Compound & Symmetry & System & Functional & Remark & Result \\
\hline
Si$_{2}$ON$_{2}$ & Cmc2$_{1}$ & Al interstitial, optimal growth conditions for doping, Al at -1.27 eV on a chemical-potential scale where the pure element is 0 & r²SCAN with HSE06 band edges & a lower state may be missing; the guest may have taken a host atom's site; not checked against measurements & formation energy at the VBM for charge state 0 5.79 eV; formation energy at the VBM for charge state -1 10.40 eV \\
2H-MoS2 & P63/mmc & Ta on Mo's site, in the growth that favours it most, with chemical potentials relative to the elements of -3.19 eV for Ta and -2.54 eV for Mo & r²SCAN+rVV10 with HSE06 band edges & not checked against measurements & formation energy at the VBM for charge state -1 0.25 eV; formation energy with the Fermi level at midgap -0.49 eV \\
ordered Ga$_{0.125}$Al$_{0.875}$N & Cm & Be on the Al site, ordered alloy, 4-fold N-coordinated 4b site, mean host bond length 1.89 Å, optimal growth conditions for incorporation on this site, μ(Be) = -1.33 eV and μ(Al) = -2.23 eV with respect to the elements & r²SCAN with HSE06 band edges + a polaron self-interaction correction & not checked against measurements & formation energy at the VBM for charge state 0 2.41 eV \\
B1 MgO & - & S on the O site, growth conditions chosen to minimise the dopant's formation energy, chemical potentials of 0 eV (S) and -2.6 eV (O) referenced to the elements & r²SCAN with HSE06 band edges & not checked against measurements & formation energy at the VBM for charge state 0 2.89 eV; formation energy with the Fermi level at midgap 2.89 eV \\
rhombohedral Bi$_{2}$Te$_{3}$ & R$\bar{3}$m & Al interstitial, optimal growth conditions for doping, Al at -0.74 eV on a chemical-potential scale where the pure element is 0 & r²SCAN+rVV10 with HSE06 band edges + a hydrogenic model with r²SCAN's band mass & a lower state may be missing; not checked against measurements & formation energy at the VBM for charge state 0 1.42 eV \\
InAl7N8 & Cm & K on In's site, an ordered alloy, with chemical potentials relative to the elements of -1.32 eV for K and 0 eV for In & r²SCAN with HSE06 band edges & not converged with the cell's size; not checked against measurements & formation energy at the VBM for charge state -2 11.69 eV \\
ordered In$_{0.75}$Al$_{0.25}$As & P$\bar{4}$3m & Si on the Al site, ordered alloy, under the most favorable growth conditions for the defect, Δμ_Si = -0.14 eV and Δμ_Al = -1.13 eV relative to the elemental phases & r²SCAN+rVV10 with HSE06 band edges & not checked against measurements & formation energy at the VBM for charge state +1 -0.39 eV; formation energy with the Fermi level at midgap 0.13 eV \\
orthorhombic GeSe & - & Zn interstitial, optimal growth conditions for doping, Zn at -1.21 eV on a chemical-potential scale where the pure element is 0 & r²SCAN+rVV10 with HSE06 band edges & a lower state may be missing; not checked against measurements & formation energy at the VBM for charge state +2 0.86 eV; formation energy at the VBM for charge state +1 1.67 eV; formation energy at the VBM for charge state 0 2.19 eV; formation energy with the Fermi level at midgap 2.19 eV \\